First-principles data

At the HSE06 level, Ge5H10N2Te2 in C2/c (pressurized to 6 GPa) shows a calculated band gap of 2.70 eV.

At the GW (G0W0@r²SCAN) level, Cs2SrSnGeSe4 in Cm shows a calculated band gap of 1.74 eV.